compound & symmetry & method & result & observed \\
\hline
TlCu3Co4O12 & Im-3 & HSE06 & computed minimum direct band gap 1.95 eV; computed band gap including spin-orbit coupling 1.92 eV; computed direct band gap with SOC 1.92 eV & - \\
Na2HfTe3 & C2/m & r2SCAN+rVV10 & computed minimum direct band gap 1.41 eV; computed band gap including spin-orbit coupling 0.93 eV & - \\
RhPTe & P213 & HSE06 & computed minimum direct band gap 1.68 eV; computed band gap including spin-orbit coupling 1.16 eV; computed direct band gap with SOC 1.58 eV & - \\
Tl3Br7F & Cm & HSE06 & computed minimum direct band gap 1.40 eV & - \\
Fr3Na(O2)4 & I-42m & HSE06 & computed minimum direct band gap 2.53 eV; computed band gap including spin-orbit coupling 2.50 eV & - \\
CuAlGeSe4 & I-4 & HSE06 & computed minimum direct band gap 2.09 eV; computed band gap including spin-orbit coupling 2.00 eV & CuAlGeSe4 (tetragonal): band gap 2.25 eV \\
K2Be2SnF8 & R-3m & HSE06 & computed minimum direct band gap 6.03 eV; computed band gap including spin-orbit coupling 5.88 eV; computed direct band gap with SOC 5.96 eV & - \\
CrP2O7 & C2/c & r2SCAN+U & computed minimum direct band gap 0.43 eV & - \\
Ba2CdAsP & Cmc21 & HSE06 & computed minimum direct band gap 1.29 eV; computed band gap including spin-orbit coupling 1.27 eV & - \\
Sr2In2O5 & C2/m & HSE06 & computed minimum direct band gap 3.43 eV; computed band gap including spin-orbit coupling 3.03 eV & - \\
Sc2Cr4Ga3N3 & C2/c & HSE06 & computed minimum direct band gap 1.04 eV & - \\
C10H16CaCuO10 & P-1 & HSE06 & computed minimum direct band gap 4.45 eV & - \\
Sr2OClF & C2/m & HSE06 & computed minimum direct band gap 4.65 eV; computed band gap including spin-orbit coupling 4.53 eV & - \\
Ca8PdN4 & F-43m & HSE06 & computed minimum direct band gap 0.35 eV; computed band gap including spin-orbit coupling 0.23 eV; computed direct band gap with SOC 0.31 eV & - \\
KMgMoF6 & Imma & HSE06 & computed minimum direct band gap 4.02 eV & - \\
Cu2UO2(PO4)2 & C2/m & HSE06 & computed minimum direct band gap 4.17 eV; computed band gap including spin-orbit coupling 3.95 eV & - \\
CuGaSnS4 & I-4 & HSE06 & computed minimum direct band gap 2.09 eV; computed band gap including spin-orbit coupling 2.09 eV; computed direct band gap with SOC 2.09 eV & - \\
La3Mn4CmO12 & Pm & HSE06 & computed minimum direct band gap 0.79 eV & - \\
TlMnPaO6 & P312 & HSE06 & computed minimum direct band gap 3.46 eV; computed band gap including spin-orbit coupling 3.18 eV & - \\
K(IF5)2(HF2) & I4/mcm & HSE06 & computed minimum direct band gap 6.44 eV; computed band gap including spin-orbit coupling 6.24 eV; computed direct band gap with SOC 6.24 eV & - \\
MgB12H12 & Cc & HSE06 & computed minimum direct band gap 6.12 eV; computed band gap including spin-orbit coupling 5.98 eV & - \\
C7H6N2S3 & P21/c & r2SCAN+rVV10 & computed minimum direct band gap 1.78 eV & - \\
Rb2PbCr2O8 & R-3m & HSE06 & computed minimum direct band gap 3.86 eV; computed band gap including spin-orbit coupling 3.42 eV; computed direct band gap with SOC 3.63 eV & - \\
CmHI2 & R3m & HSE06 & computed minimum direct band gap 3.76 eV; computed band gap including spin-orbit coupling 3.30 eV & - \\
Ba4Pd2PtO10 & P21/c & HSE06 & computed minimum direct band gap 2.34 eV; computed band gap including spin-orbit coupling 2.27 eV; computed direct band gap with SOC 2.27 eV & - \\
Bi3ScO7 & C2221 & GW (G₀W₀@HSE06) & computed minimum direct band gap 0.45 eV; quasiparticle residue at the top of the valence band 0.66; QP weight at the CBM 0.67 & - \\
C10H8N2O4S & P-1 & HSE06 & computed minimum direct band gap 2.95 eV; computed band gap including spin-orbit coupling 2.86 eV & - \\
GaCr5Se8 & C2/m & HSE06 & computed minimum direct band gap 0.95 eV & - \\
Fr4NpO5 & I4 & r2SCAN+rVV10 & computed minimum direct band gap 1.61 eV; computed band gap including spin-orbit coupling 1.37 eV & - \\
RbLiSiAs2 & C2/m & HSE06 & computed minimum direct band gap 0.76 eV; computed band gap including spin-orbit coupling 0.60 eV & - \\
ordered K1.5Na0.5TeO4 & P-3m1 & HSE06 & computed minimum direct band gap 4.51 eV; computed band gap including spin-orbit coupling 4.51 eV; computed direct band gap with SOC 4.51 eV & - \\
MnSnWO6 & P-31c & HSE06 & computed minimum direct band gap 3.00 eV; computed band gap including spin-orbit coupling 2.83 eV & - \\